DFT results

Q: What does r2SCAN meta-GGA give for a (100)-oriented monoclinic F₃InMn surface [C2/m] (10.8-Å-thick slab) (remark: not the ground state)?
A: The maximum spin magnetic moment on a single atom is 4.365 μB.

Task: estimate the PBEsol+SOC result for monoclinic Cs₄IrO₄ [C2/m].
Answer: maximum spin magnetic moment on a single atom 1.318 μB and magnitude of the largest atomic orbital magnetic moment 0.127 μB

Task: estimate the r2SCAN+rVV10 result for trigonal Cl₆CrCsV [P312].
Answer: maximum spin magnetic moment on a single atom 2.957 μB

Q: What does HSE06 hybrid DFT give for a nanosheet of trigonal MnS₂ (manganese disulphide) [P3̄m1] (1-layer)?
A: The maximum spin magnetic moment on a single atom is 3.420 μB.